Simulation summary

- Au1 Cs2 Se4 Ta1 [Fddd], 197Au nuclear gamma resonance (NGR) spectrum: r2SCAN+rVV10 quadrupole splitting (Au) -1.46 mm/s, field gradient Vzz (Au) -13.7 ×10²¹ V/m², field gradient's asymmetry (Au) 0.15
- Au1 Rh1 Se4 [C2/m], 197Au nuclear gamma resonance (NGR) spectrum: DFT-r2SCAN quadrupole splitting (Au) -4.51 mm/s, field gradient Vzz (Au) -42.5 ×10²¹ V/m², field gradient's asymmetry (Au) 0.04
- Au1 Sc1 Sr1 [P4/nmm], 197Au nuclear gamma resonance (NGR) spectrum: DFT-r2SCAN quadrupole splitting (Au) -1.37 mm/s, field gradient Vzz (Au) -12.9 ×10²¹ V/m², field gradient's asymmetry (Au) 0.00
- Au2 Ga3 Mg3 [Cmcm], 197Au nuclear gamma resonance (NGR) spectrum: DFT-r2SCAN quadrupole splitting (Au) 1.86 mm/s, field gradient Vzz (Au) 17.2 ×10²¹ V/m², field gradient's asymmetry (Au) 0.34